Crystal, Space group, Case, Functional, Remark, Result
rhombohedral Al₇P₂As₃Sb₂, "R3m, rhombohedral", "neutral Alᵢ, 56-atom supercell", HSE06, doubtful, total spin magnetic moment of the cell 0.239 μ_B; maximum atom-resolved spin moment 0.003 μ_B
trigonal CdGa₂HfO₆, "P3̄m1, trigonal", -, SevenNet-0 (machine-learned potential), -, E_form -2.1 eV/atom
trigonal Nb₆Mn₃O₁₁, "P3̄m1, trigonal", -, PBEsol, "not the ground state; doubtful: the moment doesn't fit the electron count, so bands are partly filled on this k-mesh", maximum atom-resolved spin moment 4.196 μ_B
MnPt3Cu, Cmcm, "(110) surface, 7.6 Å film", HSE12s, not the ground state, computed VBM–CBM gap 0.0 eV
triclinic MgGeF₄, "P1, triclinic", "sheet, 2L", r2SCAN+rVV10, -, m_e* 1.48 mₑ
monoclinic HfZr₆Ti₅Fe₂Se₄, "Cm, monoclinic", -, AM05, doubtful: it includes the strain energy of another functional's geometry, E_form -0.7 eV/atom
cubic Mo₄GaS₈, -, "Se_S (3-fold site), 12.5% Se doping", PBEsol, -, electron spin polarization in an energy window around E_F -4.28 %; total spin magnetic moment of the cell 0.418 μ_B; maximum atom-resolved spin moment 0.075 μ_B
hexagonal Zr₂PtPdAl₂, "P6̄m2, hexagonal", "Ag_Pd, site fraction 1/6", r2SCAN, "doubtful: the cells may differ in a second way, such as a distortion that only some of them made, so their differences needn't come from the stated change", DOS within ~0.4 eV of E_F 0.636 states/eV per atom
rhombohedral YRh₂PdGa₄, "R3̄m, rhombohedral", "neutral V_Pd, 32-atom supercell", r2SCAN+D3(BJ), -, DOS within ~0.4 eV of E_F 0.438 states/eV per atom
stannite-type Cu₂CdSnTe₄, -, "Se_Te, site fraction 1/16", M06-HF, doubtful, computed widest gap in the density of states around E_F 5.491 eV
orthorhombic PtSbSe(010), "Pmn2₁, orthorhombic", 5.2 Å slab, r2SCAN, -, computed VBM–CBM gap 0.0 eV
tetragonal Li₂CrF₆, "P4₂/mnm, tetragonal", -, LDA+U, -, maximum atom-resolved spin moment 1.953 μ_B
YCr6Ge6, P6/mmm, "(10-11) surface, 11.6 Å film", HSE06, -, work function φ 4.6 eV
tetragonal PtCu₄(110), "I4/mmm, tetragonal", 5.8 Å slab, HSE06, -, DOS within ~0.2 eV of E_F 0.299 states/eV per atom
Pd2Se3, -, sheet, r2SCAN, -, a-axis lattice constant 5.942 angstrom; b 6.054 angstrom; thickness between the outermost atoms 3.821 angstrom
monoclinic Mg₂Cr₂O₇(110), "C2/m, monoclinic", 14.8 Å slab, r2SCAN+rVV10, -, ionization potential (IP) 5.2 eV
cubic Pd₃In₇, "Im3̄m, cubic", "Pt_Pd, site fraction 1/12", PBEsol, -, substitution energy -0.1 eV
tetragonal Ru₂Ir₃Zn, "P4/mmm, tetragonal", "Mn_Ru, 25% Mn doping", optB88-vdW, -, DOS within ~0.4 eV of E_F 0.815 states/eV per atom; electron spin polarization in an energy window around E_F 8.06 %; total spin magnetic moment of the cell 1.239 μ_B; maximum atom-resolved spin moment 1.752 μ_B
trigonal Co₂AgCu₂, "P3m1, trigonal", -, HSE06, -, DOS within ~0.4 eV of E_F 0.295 states/eV per atom; electron spin polarization in an energy window around E_F -23.91 %; maximum atom-resolved spin moment 2.190 μ_B
hexagonal Y₃Pt₂AgIn₃, "P6̄2m, hexagonal", -, MACE-MPA-0 (machine-learned potential), -, min. optical phonon freq. at Γ (imag. as negative) 68.39 1/cm
trigonal CoPt₂Ni₂Si₄, "P3m1, trigonal", -, BEEF-vdW, doubtful: it includes the strain energy of another functional's geometry, E_form -0.3 eV/atom
monoclinic CoNiSi₂(100), "P2₁, monoclinic", 4.4 Å slab, r2SCAN, -, average distance from each atom to its closest neighbor 2.264 angstrom; slab thickness d between the centres of the outermost atoms 2.795 angstrom; minimum interatomic distance 2.244 angstrom
Y5Te, P4/mmm, -, HSE06, doubtful: it includes the strain energy of another functional's geometry, E_form -0.4 eV/atom
Sc3ZrGa12, P4/mmm, "Cd substituting for Sc (site 2 of 2), 1 in 6", SevenNet-l3i5 (machine-learned potential), -, substitution energy 2.7 eV
monoclinic SrInClBr₂(010), "P2₁/m, monoclinic", 11.8 Å slab, HSE06, -, E_surf 0.2 J/m²
orthorhombic RbCO, "Fmmm, orthorhombic", -, SevenNet-0 (machine-learned potential), -, volume per atom 23 Å³/atom
orthorhombic BiGaO₃(010), "Pmc2₁, orthorhombic", 5.9 Å slab, r2SCAN, -, E_vac − E_CBM 3.4 eV
orthorhombic CsHg₂InSe₄, "I222, orthorhombic", "As_Se, site fraction 1/16", PBEsol, -, total spin magnetic moment of the cell 1 μ_B; maximum atom-resolved spin moment 0.438 μ_B
orthorhombic Cd₅STe₄(100), "Imm2, orthorhombic", 9.0 Å slab, mBEEF, -, E_vac − E_CBM 4.0 eV
marcasite-type ruthenium dinitride, -, "C_N, 12.5% C doping", LDA, -, DOS within ~0.4 eV of E_F 0.415 states/eV per atom
Au8CuSn2, C2/m, -, PBEsol, -, DOS within ~0.4 eV of E_F 0.324 states/eV per atom
Be2Zn2Te3S, Cm, -, PBEsol, -, ⟨ε_∞⟩ 7.869; direction-averaged n(0) 2.805